Cr3Si-type V$_3$Ni, substitutional indium impurity at the nickel site, sublattice concentration 1/8 by PBEsol → mean density of states in a window of roughly ±0.4 eV centred on E$_F$ 1.329 states/eV per atom
rhombohedral NiPtO$_3$ (R-3, no. 148) by HSE06 (remark: not the ground state) → largest on-site spin moment 1.722 μ_B
orthorhombic ordered In$_{0.5}$Ga$_{0.5}$P$_{0.5}$As$_{0.5}$(010) surface (Pmm2, no. 25), 14.2 Å thick film by HSE06 → average nearest-neighbour interatomic distance 2.468 Å, slab thickness between the outermost nuclei 12.70 Å, minimum nearest-neighbour distance 2.343 Å
monoclinic Mg$_3$Ag$_2$Ga$_9$ (C2/m, no. 12), substitutional copper impurity at the silver site, sublattice concentration 1/4 by HSE06 → substitution energy -0.2 eV
Ca3HfSn2N6 (C2/m) by PBEsol → directional harmonic mean hole mass ⟨1/m$_h$*⟩⁻¹ 0.513 m_0, shear modulus (VRH average) 103.3 GPa, Young's modulus E in the Hill approximation 255.1 GPa, max. Γ phonon freq. (computed cell) 599.8 cm⁻¹, excess enthalpy over a mechanical mixture of R-3m CaHfN$_2$ and R-3m CaSnN$_2$ 57.85 meV atom⁻¹, Poisson's ratio from the Hill-averaged bulk and shear moduli 0.235
monoclinic Ca$_3$Cu$_4$Si$_2$ (C2/m, no. 12) by PBEsol → volume per atom 19 Å^3/atom
CdZnO2 (Cmc21), (010) surface, 19.0 Å film by HSE06 → calculated minimum direct energy gap 1.163 eV
tetragonal Zr$_8$RhPd$_3$ (P4/mmm, no. 123), substitutional cadmium impurity at the palladium site (site 2 of 2), sublattice concentration 1/12 by r2SCAN → lattice constant a 3.312 Å, lattice parameter c 21.89 Å, mean dopant-site bond length (CN = 8) 2.994 Å, atomic volume change ΔΩ/Ω$_0$ 0.837 %
tetragonal CsMnF$_4$ (P4/n, no. 85) by PBEsol → heat of formation -2.6 eV per atom
AlVO4 (Cmcm), (110) surface, 9.1 Å film by LAK → calculated minimum direct energy gap 1.755 eV
orthorhombic Fe$_5$Ni$_6$Ge(001) surface (Immm, no. 71), 10.5 Å thick film by r2SCAN → mean density of states in a window of roughly ±0.2 eV centred on E$_F$ 0.612 states/eV per atom, spin polarization ratio near the Fermi energy -54.56 %, largest on-site spin moment 3.293 μ_B
FeTlO3 (#148) by MN15-L (remark: not the ground state) → magnetic moment per atom 0.6 μB/atom